Simulation summary

At the LDA level, BaVS3 (Pm-3m) (at 6 GPa) shows a DOS within ~0.2 eV of EF of 0.521 states/eV per atom and a spin polarization around the Fermi energy of 12.30 %.
At the LDA level, Zn2AuAl (P4/mmm) (remark: doubtful) shows a DOS within ~0.2 eV of EF of 0.278 states/eV per atom and an average electron speed at the Fermi level of 11.04 10⁵ m/s.
According to r²SCAN, BiScBa2N6 (P4/mmm) (uniaxial strain ε = +0.8% along [110]) has a DOS within ~0.2 eV of EF of 1.050 states/eV per atom, a strain energy Es of 0.132 meV atom⁻¹ and a uniaxial normal stress (compression negative) of 0.407 GPa.
At the r²SCAN level, In3PdIrHf3 (P-6) shows a DOS within ~0.2 eV of EF of 0.362 states/eV per atom.
At the r²SCAN level, SnCo2Fe5 (I4/mmm) shows a DOS within ~0.2 eV of EF of 0.501 states/eV per atom, a spin polarization around the Fermi energy of -40.68 %, a Voigt–Reuss–Hill shear modulus of 71.52 GPa, a Young's modulus (Voigt–Reuss–Hill average) of 186.8 GPa, an elastic modulus C11 of 261.7 GPa and an elastic modulus C12 of 77.07 GPa.
At the r²SCAN level, Al3NiPt2 (P-4m2) (at 4 gigapascals) shows a DOS within ~0.2 eV of EF of 0.464 states/eV per atom.
According to GGA-PBEsol, AlCu5AgRh (Pmm2) (applied [010]–[001] shear of +1.12%) has a DOS within ~0.2 eV of EF of 0.406 states/eV per atom, a strain energy Es of 0.255 meV atom⁻¹ and a shearing stress of 0.573 GPa.
At the SCAN level, fcc vanadium shows a DOS within ~0.2 eV of EF of 1.545 states/eV per atom and an average electron speed at the Fermi level of 3.589 10⁵ m/s.
According to BEEF-vdW, WGa (I41/amd) has a DOS within ~0.2 eV of EF of 0.546 states/eV per atom.
According to LDA, Lu2SbBi (R-3m) has a DOS within ~0.2 eV of EF of 0.157 states/eV per atom and an average electron speed at the Fermi level of 7.185 10⁵ m/s.
According to GGA-PBEsol, Ni5AuIn2 (I4/mmm) (on the lattice of CoNi5In2) has a DOS within ~0.2 eV of EF of 0.908 states/eV per atom, a spin polarization around the Fermi energy of -15.83 %, a Voigt–Reuss–Hill shear modulus of 82.14 GPa, a Young's modulus (Voigt–Reuss–Hill average) of 221.3 GPa, an elastic modulus C11 of 410.2 GPa and an elastic modulus C12 of 131.8 GPa.
According to HSE, Sn2Ni5 (P4/mmm) (at the lattice parameters of Pt5Sn2) has a DOS within ~0.2 eV of EF of 0.298 states/eV per atom, a Voigt–Reuss–Hill shear modulus of 24.27 GPa, a Young's modulus (Voigt–Reuss–Hill average) of 57.78 GPa, an elastic modulus C11 of 53.92 GPa, an elastic modulus C12 of 13.94 GPa and an elastic modulus C13 of 21.56 GPa.
According to GGA-PBEsol, GaMn2Ti (Fm-3m) (remark: doubtful) has a DOS within ~0.2 eV of EF of 0.563 states/eV per atom, an average electron speed at the Fermi level of 1.926 10⁵ m/s, a spin polarization around the Fermi energy of -84.75 %, a Voigt–Reuss–Hill shear modulus of 83.46 GPa, a Young's modulus (Voigt–Reuss–Hill average) of 217.2 GPa and an elastic modulus C11 of 263.2 GPa.
At the r²SCAN level, ZnNi4Hf (F-43m) shows a DOS within ~0.2 eV of EF of 0.659 states/eV per atom.
According to mBEEF, ZnPtHfMg (P42/mmc) ((001)-plane biaxial strain: +3.6%, cell clamped out of plane) has a DOS within ~0.2 eV of EF of 0.463 states/eV per atom, a strain energy Es of 28.57 meV atom⁻¹ and a mean in-plane normal stress in the tension-positive convention of 7.134 GPa.
According to WC, Pd2Ir (I4/mmm) (at the lattice parameters of CoPd2) has a DOS within ~0.2 eV of EF of 1.573 states/eV per atom and an average electron speed at the Fermi level of 3.583 10⁵ m/s.